At the GGA-PBE level, TiZrHfN3 (No. 187) (-0.5% (0001) biaxial strain) shows an a of 3.089 Å, a lattice parameter c of 16.11 Å, a calculated density of 8.976 g/cc, an average distance from each atom to its closest neighbor of 2.217 Å, a shortest bond length from Ti to its first coordination sphere of 2.185 Å and a longest center-to-vertex distance in the Ti coordination polyhedron of 2.191 Å.
According to PBE+U, AlGd3O6 (No. 36) has an a of 9.038 Å, a b-axis length of 11.32 Å and a lattice parameter c of 5.474 Å.